Simulation summary

Na2YBiSe4 in P2/m by DFT (PBEsol) → lowest ω_opt(Γ) (< 0 if imaginary) 52.32 1/cm, average high-frequency dielectric constant 7.889, n_avg (long-wavelength limit, mean over directions) 2.809
rhombohedral KGdTe2 in R-3m, No. 166, ε = +1.6% along [0001], all other strain components zero by HSE06 hybrid DFT → lowest ω_opt(Γ) (< 0 if imaginary) 79.85 1/cm
tetragonal YCuMnGe2 in I-4m2, No. 119 by PET-OMat-S (machine-learned potential) → lowest ω_opt(Γ) (< 0 if imaginary) 93.04 1/cm
YNi2GeAs in I4mm, on the lattice of YNi2GeP by r2SCAN meta-GGA → lowest ω_opt(Γ) (< 0 if imaginary) 90.34 1/cm
rhombohedral Sc2SeO in R-3m, No. 166 by MACE-MPA-0 (machine-learned potential) → lowest ω_opt(Γ) (< 0 if imaginary) 142.1 1/cm
rhombohedral Ca2Zn3STe4 in R3m, No. 160 by DFT (PBEsol) → lowest ω_opt(Γ) (< 0 if imaginary) 10.46 1/cm
orthorhombic SnGe5C2 in Cmm2, No. 35, at 8 GPa by r2SCAN meta-GGA (remark: doubtful: the cell's symmetry or starting geometry may have kept it from a lower structure) → lowest ω_opt(Γ) (< 0 if imaginary) 22.60 1/cm
tetragonal ThNBr (thorium nitride bromide) in P4/nmm, No. 129 by PET-OMat-S (machine-learned potential) (remark: doubtful: it relaxed to a cell whose proportions differ from the given one's by over 8%) → lowest ω_opt(Γ) (< 0 if imaginary) 58.42 1/cm
double perovskite Ba2ScNbO6 by DFT (PBEsol) → lowest ω_opt(Γ) (< 0 if imaginary) 81.75 1/cm
orthorhombic GaAlIn2PAs3 in Pmm2, No. 25 by PET-OMAD-S (machine-learned potential) → lowest ω_opt(Γ) (< 0 if imaginary) 50.26 1/cm
AlCl2I in C2/m, on the lattice of GaCl2I by r²SCAN+D3(BJ) → lowest ω_opt(Γ) (< 0 if imaginary) 35.51 1/cm
Rh3P3I5Cl in P31m by vdW-DF2 → lowest ω_opt(Γ) (< 0 if imaginary) 40.14 1/cm